Simulation summary

According to DFT-PBE, NaO (space group Immm) (-2.4% biaxial strain in the (010) plane) has a static ε_r of 4.9. At the DFT-PBEsol level, luzonite-type In₀.₂₅Ga₀.₇₅P (remark: doubtful) shows a static ε_r of 13.3. According to PBE+D3(BJ), ordered W₀.₅Mo₀.₅SeTe (space group P-6m2) (biaxially strained by -0.5% in the (0001) plane) (remark: doubtful) has a static ε_r of 17.5. According to DFT-PBEsol, Ag₂KPS₄ (space group I-42m) ((100) biaxial strain, ε_∥ = +3%, ε_⊥ = 0) has a static ε_r of 11.5.